First-principles data

FeB-type HfSi in Pnma, -2% uniaxial strain along [100] by r²SCAN -> mean density of states in a window of roughly ±0.2 eV centred on EF 0.208 states/eV per atom, E_strain 4.339 meV/atom, uniaxial stress (tension positive) -4.055 GPa
CdGe2SnO5 in P3m1 by LDA+U -> mean density of states in a window of roughly ±0.2 eV centred on EF 0.092 states/eV per atom